crystal; space group; system; theory; misfit strain for the best simple lattice match to Si(111) [%]; epitaxial strain on silicon (111) at the optimal symmetry-conserving lattice match [%]; lattice mismatch strain with Si(111) for the best simple match that retains symmetry [%]; smallest commensurate supercell area on Si(111) with at most 2% strain [Å²]
Ge₃Te₂Cl₆; No. 147; substrate: Si(111); r2SCAN+rVV10; 1.3; 1.3; 1.3; 38